First-principles data

## SrMg31Ge16 (I-43m)
B3LYP results
volume: 22.5 Å³/atom

## Li2BrCl (P4/mmm)
r2SCAN results
volume: 18.7 Å³/atom

## Ba15Hf16SnO48 (R3m), without spin polarization
r2SCAN0 results
volume: 14.4 Å³/atom

## Lu2Mn3Sb3O14 (C2/m)
r2SCAN+U results
volume: 11.9 Å³/atom

## Ca4As2S (I-42d)
r2SCAN+rVV10 results
volume: 24.2 Å³/atom

## CaSi(BO3)2 (R-3)
HSE06 results
volume: 9.4 Å³/atom

## ilmenite MgSnO3
HSE06 results
volume: 11.2 Å³/atom

## DyBiSe3 (R3m)
HSE06+D3 results
volume: 26.8 Å³/atom